Q: What does r2SCAN give for AgMg2Pd5 (space group I4/mmm)?
A: The real relative permittivity (n² − k²) at 633 nm is -4.3 and the imaginary dielectric function ε2(633 nm) is 19.

Task: estimate the r2SCAN result for Cu2SnSr2 (space group Immm).
Answer: real relative permittivity (n² − k²) at 633 nm -9.2 and imaginary dielectric function ε2(633 nm) 20

Q: What does r2SCAN+rVV10 give for IrPd2Te6 (space group P-31m)?
A: The real relative permittivity (n² − k²) at 633 nm is -5.0 and the imaginary dielectric function ε2(633 nm) is 22.

Q: What does r2SCAN+rVV10 give for Sr4Bi2N (space group I4/mmm)?
A: The real relative permittivity (n² − k²) at 633 nm is 5.4 and the imaginary dielectric function ε2(633 nm) is 0.39.

Q: What does r2SCAN give for GaIn6Mg (space group P4/mmm)?
A: The real relative permittivity (n² − k²) at 633 nm is -44 and the imaginary dielectric function ε2(633 nm) is 16.

Task: estimate the r2SCAN result for Ge2NiY (space group Cmcm).
Answer: real relative permittivity (n² − k²) at 633 nm 1.7 and imaginary dielectric function ε2(633 nm) 16

Task: estimate the r2SCAN result for Ag2Pd3Se6 (space group C2/m).
Answer: real relative permittivity (n² − k²) at 633 nm -8.2 and imaginary dielectric function ε2(633 nm) 18

Q: What does r2SCAN give for Ga3IrLa2 (space group Cm)?
A: The real relative permittivity (n² − k²) at 633 nm is -0.81 and the imaginary dielectric function ε2(633 nm) is 19.

Q: What does r2SCAN give for Ga3Nb7 (space group C2/m)?
A: The real relative permittivity (n² − k²) at 633 nm is 0.09 and the imaginary dielectric function ε2(633 nm) is 29.

Task: estimate the r2SCAN result for hexagonal H3Lu.
Answer: real relative permittivity (n² − k²) at 633 nm 9.8 and imaginary dielectric function ε2(633 nm) 1.1

Q: What does r2SCAN give for B2Fe3Hf (space group P6/mmm)?
A: The real relative permittivity (n² − k²) at 633 nm is -0.48 and the imaginary dielectric function ε2(633 nm) is 22.

Q: What does r2SCAN give for AlAu4LaZn2 (space group R-3m)?
A: The real relative permittivity (n² − k²) at 633 nm is -10 and the imaginary dielectric function ε2(633 nm) is 21.